DFT-r2SCAN run on orthorhombic Pd4Ni2P3 in Amm2 finished: colour CIELAB (L*) = 76, colour CIELAB (a*) = 1, colour CIELAB (b*) = 6, colour CIELAB (C*) = 6
DFT-r2SCAN run on Ti2Ta2Co in I4/mmm finished: colour CIELAB (L*) = 79, colour CIELAB (a*) = 4, colour CIELAB (b*) = 3, colour CIELAB (C*) = 5
DFT-r2SCAN run on orthorhombic Zn2Sc2Y in Cmcm finished: colour CIELAB (L*) = 76, colour CIELAB (a*) = 0.00, colour CIELAB (b*) = 3, colour CIELAB (C*) = 3
DFT-r2SCAN run on orthorhombic NiCoFeV in Pmmm finished: colour CIELAB (L*) = 85, colour CIELAB (a*) = -2, colour CIELAB (b*) = 3, colour CIELAB (C*) = 4
DFT-r2SCAN run on DyZn12 in I4/mmm finished: colour CIELAB (L*) = 85, colour CIELAB (a*) = -2, colour CIELAB (b*) = -4, colour CIELAB (C*) = 5
DFT-r2SCAN run on orthorhombic V6YGe6 in Immm finished: colour CIELAB (L*) = 73, colour CIELAB (a*) = 1, colour CIELAB (b*) = 2, colour CIELAB (C*) = 2
DFT-r2SCAN run on tetragonal Au9Ag2Mg in P4/mmm finished: colour CIELAB (L*) = 88, colour CIELAB (a*) = 9, colour CIELAB (b*) = 25, colour CIELAB (C*) = 27
DFT-r2SCAN run on cubic TlCe3 in Pm-3m finished: colour CIELAB (L*) = 83, colour CIELAB (a*) = 1, colour CIELAB (b*) = 6, colour CIELAB (C*) = 6
DFT-r2SCAN run on cubic AlCr2W in Fm-3m finished: colour CIELAB (L*) = 76, colour CIELAB (a*) = 2, colour CIELAB (b*) = -9, colour CIELAB (C*) = 9
DFT-r2SCAN run on cubic Rh7Hf4Ge6 in Im-3m finished: colour CIELAB (L*) = 78, colour CIELAB (a*) = 2, colour CIELAB (b*) = 0.00, colour CIELAB (C*) = 2
DFT-r2SCAN run on tetragonal Rh2WMg in P4/mmm finished: colour CIELAB (L*) = 81, colour CIELAB (a*) = 1, colour CIELAB (b*) = 1, colour CIELAB (C*) = 2
DFT-r2SCAN run on monoclinic GaAgSr in C2/m finished: colour CIELAB (L*) = 82, colour CIELAB (a*) = -1, colour CIELAB (b*) = 6, colour CIELAB (C*) = 6